Simulation summary

According to r2SCAN, NbBaP2O8 (C2/m) has a lowest zone-center optical phonon frequency (negative if imaginary) of 61.26 1/cm. At the r2SCAN level, NbHf2Si (P4/mmm) (with the lattice vectors of Hf2NbGa) (remark: doubtful) shows a product of resistivity and electron mean free path along the c direction of 16.97 10⁻¹⁶ Ω m². At the HSE06 level, CaCuMgSi2 (I-4m2) shows a ΔE_f of -0.33 eV/atom. At the PBEsol level, RbBrF2 (P63/mmc) (-1% biaxial strain in the (0001) plane) (remark: without LO-TO splitting) shows a highest phonon wavenumber at q = 0 (without LO–TO splitting) of 508 1/cm.